{"compound": "LaCuOSe", "space_group": "P4/nmm", "method": "DFT-PBEsol", "lowest zone-center optical phonon frequency (negative if imaginary) [cm⁻¹]": 57.65, "mean electronic dielectric constant ε_∞": 8.277, "zero-frequency electronic refractive index (directional average)": 2.877}